Crystal, System, Functional, Remark, Result
(010)-oriented freestanding β-Ga2O3 (C2/m) film 10 cation layers thick, "12.2 × 3.0 × 5.8 Å cell setting, surface peroxide formed by adding 3 O per face per 69 Å² cell", r2SCAN+rVV10, not checked against measurements, "mean Bader charge of the cations in cation layer 1, counted inward from the surface and averaged over the two faces 1.89 e; mean Bader charge of the cations in cation layer 2, counted inward from the surface and averaged over the two faces 1.94 e; mean Bader charge of the cations in cation layer 3, counted inward from the surface and averaged over the two faces 1.96 e; mean Bader charge of the cations in cation layer 4, counted inward from the surface and averaged over the two faces 1.96 e; mean Bader charge of the cations in cation layer 5, counted inward from the surface and averaged over the two faces 1.96 e"
unsupported (010) nanosheet comprising 6 cationic layers of orthorhombic Pca21-ZrO2, "polar axis: c, adsorbed H2O: 4 per face, cell area: 27 Å²", r2SCAN+rVV10, not checked against measurements, "mean Bader charge of the cations in cation layer 1, counted inward from the surface and averaged over the two faces 2.69 e; mean Bader charge of the cations in cation layer 2, counted inward from the surface and averaged over the two faces 2.68 e; mean Bader charge of the cations in cation layer 3, counted inward from the surface and averaged over the two faces 2.68 e"